Simulation summary

diffusive transport of boron along the Σ3[1-10](111) symmetric tilt GB in copper (fcc) / r²SCAN (remark: this method missed its lab check) / interstitial B migration energy along [1-10] 0.73 eV / interstitial B migration energy along [11-2] 0.73 eV